DFT results

compound & symmetry & case & theory & remark & result \\
\hline
Sc₃AsSe & P2₁/m & - & AM05 & doubtful: it includes the strain energy of another functional's geometry & formation energy -1.2 eV/atom \\
MnCo2 & Cmcm & (001) surface, 5.8 Å film & DFT (PBEsol) & doubtful & magnetic moment 0.2 μB/atom \\
HfGe₄SiN₈ & R3m & carbon substituting for nitrogen (next to 1 Si), 1 out of 32 & r2SCAN+D3(BJ)-ATM & - & net spin moment of the cell 1 μB; largest spin moment on one atom 0.465 μB \\
pyrite-type palladium diselenide & - & germanium substituting for palladium, 1 out of 8 & DFT (PBEsol) & - & density of states within about 0.4 eV of the Fermi level 0.575 states/eV per atom \\
Hf3ZrNi2Ge2Si2 & Cm & - & DFT (r2SCAN) & - & density 9.847 g/cm³; mean distance to the nearest neighbour 2.472 Å; lattice constant a 9.747 Å; lattice constant b 3.885 Å; lattice constant c 9.539 Å; β of the conventional cell 118.0 ° \\
Ti₆CoGa₂ & P6̄2m & manganese substituting for titanium (14-fold site), x_Mn = 8.33% & DFT (PBEsol) & doubtful & net spin moment of the cell 0.620 μB \\
AgAuN2O6 & P2 & - & MACE-MPA-0+D3(BJ) (machine-learned potential) & - & formation energy -0.3 eV/atom \\
La₄MoSeS₂Te₈ & Cm & - & HSE06+D3(BJ) & doubtful: it includes the strain energy of another functional's geometry & energy of mixing from La2SeSTe4 and La2MoSTe4 in the Amm2 structure 3.248 meV/atom \\
CsTeSe₃(001) surface & P2₁/c & film thickness 13.1 Å & DFT (PBEsol) & - & ionization potential 3.6 eV \\
AuAs2OF11 & P1 & close pair & PET-OMat-S (machine-learned potential) & doubtful: it includes the strain energy of another functional's geometry & interaction energy of the pair (negative for attraction) 0.609 eV \\
BaIrPdO₆(112̄0) surface & P312 & film thickness 7.8 Å & DFT (r2SCAN) & - & density of states within about 0.2 eV of the Fermi level 0.409 states/eV per atom; spin polarisation near the Fermi level 88.31 %; largest spin moment on one atom 0.889 μB \\
SrBiAs & Cmcm & (001) surface, 4.3 Å film & DFT (PBEsol) & - & surface energy 0.5 J/m2 \\
In₁₂SeS₃ & R3̄m & - & DFT (PBEsol) & - & density of states within about 0.4 eV of the Fermi level 0.370 states/eV per atom; shear modulus (Hill average) 15.53 GPa; Young's modulus (Hill average) 41.27 GPa; elastic constant C11 63.20 GPa; elastic constant C12 26.09 GPa; elastic constant C13 31.57 GPa \\
Hf₂FeIr₂CoGa₂ & P4̄m2 & - & DFT (r2SCAN) & doubtful: it includes the strain energy of another functional's geometry & formation energy -0.7 eV/atom \\
Nb2VC2 & - & (001) film, about 11 Å thick (on the ordered crystal's own axes), with Ta for the outermost V & DFT (PBEsol) & - & mean distance to the nearest neighbour 2.045 Å; height between the outermost atoms 10.02 Å; distance from a replaced site to the nearest atom of the rest of the film 1.968 Å \\
Ba₆NiCu & P3̄1c & gold substituting for nickel, 1 out of 4 & hybrid DFT (HSE06) & - & substitution energy -1.6 eV \\
Ga₄SeSTe₄ & Cm & - & DFT (r2SCAN) & - & transverse speed of sound in a polycrystal 1.893 km/s; elastic Debye temperature 201.4 K \\
CaYCuTe₃ & Cmcm & zirconium substituting for yttrium, 1 out of 6 & hybrid DFT (HSE06) & - & calculated widest gap near the Fermi level 0.770 eV; calculated gap between filled and empty levels 0.000 eV \\
Pb4S2SeTe & C2/m & (100) surface, 7.0 Å film & HSE06@PBE & - & electron affinity 4.6 eV \\
Ti₄GaSn & P6̄m2 & - & DFT (r2SCAN) & - & lattice constant a 4.622 Å; lattice constant c 5.552 Å \\
Zr₂Pt₂SSe₇ & P3m1 & phosphorus substituting for selenium (site 3 of 7), 1 out of 21 & HSE06+D3(BJ) & - & density of states within about 0.4 eV of the Fermi level 0.097 states/eV per atom \\
Ga2Al3P4As & Imm2 & (010) surface, 7.8 Å film & hybrid DFT (HSE06) & - & electron affinity 4.0 eV \\
Ni₃InN & Pm3̄m & - & DFT (PBEsol) & - & density of states within about 0.4 eV of the Fermi level 0.464 states/eV per atom \\
Rb₅Cl₄I(110) surface & I4/mmm & film thickness 10.1 Å & PET-OMat-S (machine-learned potential) & - & surface energy 0.1 J/m2 \\
Hf4VN4 & I4/m & (100) surface, 13.8 Å film & DFT (r2SCAN) & - & surface energy 2.1 J/m2 \\
Mn₄GaAl₅ & C2/m & - & MACE-MPA-0 (machine-learned potential) & - & volume 15 Å³/atom \\
Si₄CGe₃(100) surface & I4̄2m & film thickness 5.2 Å & DFT (PBEsol) & - & calculated band gap 0.0 eV \\
TaMoTe₄ & - & iodine substituting for tellurium (site 2 of 4) in a sheet, 1 out of 24 & DFT (LDA) & doubtful: it includes the strain energy of another functional's geometry & substitution energy -0.6 eV \\
zinc telluride & - & phosphorus substituting for zinc, 1 out of 16 & DFT (LDA) & doubtful: it includes the strain energy of another functional's geometry & substitution energy 3.5 eV \\
In7FeSe8 & P3m1 & close pair & r2SCAN+rVV10 & - & net spin moment of the cell 8 μB; largest spin moment on one atom 3.460 μB \\
TlCdSbCl₆(112̄0) surface & P312 & film thickness 13.7 Å & SCAN & - & ionization potential 6.9 eV \\
RuPdGa₂ & P4/mmm & - & DFT (PBEsol) & - & density of states within about 0.2 eV of the Fermi level 0.253 states/eV per atom; mean Fermi velocity 7.310 10⁵ m/s; shear modulus (Hill average) 70.22 GPa; Young's modulus (Hill average) 187.8 GPa; elastic constant C11 280.1 GPa; elastic constant C12 160.4 GPa \\